First-principles data

Ga₂TeSe (P4mm, tetragonal) was studied in PBEsol, where its elastic modulus C13 equals 33.25 GPa, its elastic modulus C33 equals 51.47 GPa, its elastic modulus C44 equals 11.81 GPa, its directionally averaged bare plasma frequency equals 6.418 eV, its in-plane Drude plasma frequency equals 7.178 eV and its Drude ħω_p (c-axis component) equals 4.530 eV.

Within PBEsol, CaPdCuGa (R3m, rhombohedral) is found to have an elastic modulus C13 of 23.72 GPa, an elastic modulus C33 of 73.00 GPa, an elastic modulus C44 of 16.46 GPa, a directionally averaged bare plasma frequency of 6.425 eV, an in-plane Drude plasma frequency of 7.332 eV and a Drude ħω_p (c-axis component) of 4.039 eV.